HfZrB₄ [P6/mmm, no. 191], substitutional titanium on the zirconium site, site fraction 1/4
functional: PBEsol
N(E) within ~0.4 eV of E_F: 0.102 states/eV per atom

Mn₂FeAs [F4̄3m, no. 216]
functional: optPBE-vdW
N(E) within ~0.4 eV of E_F: 0.749 states/eV per atom
spin polarization near the Fermi level: 76.95 %
largest single-site spin moment (m_max): 2.600 μ_B

Hf₂NbSb [P4/mmm, no. 123], substitutional tantalum on the niobium site, doped with 12.5% tantalum
functional: PBEsol
N(E) within ~0.4 eV of E_F: 0.662 states/eV per atom

FePtPdNi₅ [P4/mmm, no. 123], neutral iron-on-platinum antisite, periodic cell with 32 atoms
functional: BEEF-vdW
N(E) within ~0.4 eV of E_F: 1.070 states/eV per atom
spin polarization near the Fermi level: -53.57 %
net μ_spin per cell: 28.57 μ_B
largest single-site spin moment (m_max): 3.024 μ_B